Simulation summary

Crystal  System  Theory  Remark  Result
a-SiO2 with an OH site density of 4.1 sites/nm²  reaction O-[C3H9Si]* + MoF6 → O-MoF5* + [C3H9Si]F at a full inhibitor layer of (dimethylamino)trimethylsilane (bound by SiMe3(NMe2) + H* → SiC3H9* + C2H7N; 2.8 per nm²), 1.45 nm² cell, gas at 10 Pa  transition-state theory on optB88-vdW//r2SCAN+rVV10  not checked against measurements; one patch of a glass that a learned potential made; the slab has a lower form; with estimated vibrations  log10 of the net rate per site in s⁻¹ at 250 °C, ignoring competing reactions -13.7; log10 of the net rate per site in s⁻¹ at 400 °C, ignoring competing reactions -10.4; log10 of the net rate per site in s⁻¹ at 550 °C, ignoring competing reactions -8.3
β-Si3N4(0001) with mixed OH/NH termination (6.0 and 6.0 groups per nm², respectively)  reaction N-H* + hexyne → N-(hexyne·H)* (hexyne = 3-hexyne), 1.50 nm² cell, gas at 10 Pa  transition-state theory on r2SCAN+rVV10  this method missed its lab check on sticking probabilities; a higher saddle may lie on the way; an unconfirmed saddle; the slab has a lower form; with estimated vibrations  log10 of the net rate per site in s⁻¹ at 150 °C, ignoring competing reactions -37.2; log10 of the net rate per site in s⁻¹ at 250 °C, ignoring competing reactions -30.1; log10 of the net rate per site in s⁻¹ at 350 °C, ignoring competing reactions -25.3; log10 of the net rate per site in s⁻¹ at 450 °C, ignoring competing reactions -21.8
a-Al2O3 with an OH site density of 7.2 sites/nm²  reaction [C6H5O]* + MoCl5 → Cl* + [C6H5O]MoCl4 at a full inhibitor layer of phenol (bound by phenol + OH* → C6H5O* + H2O; 3.6 per nm²), less one molecule per cell,, 1.11 nm² cell, gas at 10 Pa  transition-state theory on HSE06-D3(BJ)//r2SCAN+rVV10  not checked against measurements; from a constrained structure, not a true saddle; one patch of a glass that a learned potential made; the products lie above the transition state; the separated products may be too high; the slab has a lower form; with estimated vibrations  log10 of the net rate per site in s⁻¹ at 250 °C, ignoring competing reactions 1.4; log10 of the net rate per site in s⁻¹ at 400 °C, ignoring competing reactions 1.9; log10 of the net rate per site in s⁻¹ at 550 °C, ignoring competing reactions 1.5
bare W(110)  reaction MoO2Cl2 → MoO2Cl* + Cl* at a full inhibitor layer of butanal (bound by butanal → C4H7O* + ½ H2; 4.0 per nm²), 1.48 nm² cell, gas at 10 Pa  transition-state theory on rev-vdW-DF2//r2SCAN+rVV10  not checked against measurements; the product can fall back, so it assumes a further step that takes 1 s; with estimated vibrations  log10 of the net rate per site in s⁻¹ at 250 °C, ignoring competing reactions -6.1; log10 of the net rate per site in s⁻¹ at 400 °C, ignoring competing reactions -7.9; log10 of the net rate per site in s⁻¹ at 550 °C, ignoring competing reactions -9.0
a-HfO2 with an OH site density of 6.7 sites/nm²  reaction O-H* + Ru(EtCp)2 → O-Ru(EtCp)* + EtCpH (Ru(EtCp)2 = bis(ethylcyclopentadienyl)ruthenium) at a full inhibitor layer of aniline (bound by aniline + OH* → C6H6N* + H2O; 4.2 per nm²), 1.19 nm² cell, gas at 10 Pa  transition-state theory on optB88-vdW//r2SCAN+rVV10  not checked against measurements; from a constrained structure, not a true saddle; one patch of a glass that a learned potential made; the final products' energy is unknown; with estimated vibrations  log10 of the net rate per site in s⁻¹ at 150 °C, ignoring competing reactions -53.7; log10 of the net rate per site in s⁻¹ at 250 °C, ignoring competing reactions -43.8; log10 of the net rate per site in s⁻¹ at 350 °C, ignoring competing reactions -37.0
bare ruthenium(0001)  reaction AlMe2(OiPr) → AlMe(OiPr)* + Me* (AlMe2(OiPr) = isopropoxodimethylaluminium) at a full inhibitor layer of acetylacetone (enol) (bound by Hacac → C5H7O2* + ½ H2; 2.5 per nm²), 1.57 nm² cell, gas at 10 Pa  transition-state theory on r2SCAN+rVV10  not checked against measurements; the inhibitors move aside, over an unknown barrier; the product can fall back, so it assumes a further step that takes 1 s; with estimated vibrations  log10 of the net rate per site in s⁻¹ at 150 °C, ignoring competing reactions -7.4; log10 of the net rate per site in s⁻¹ at 250 °C, ignoring competing reactions -6.5; log10 of the net rate per site in s⁻¹ at 350 °C, ignoring competing reactions -7.8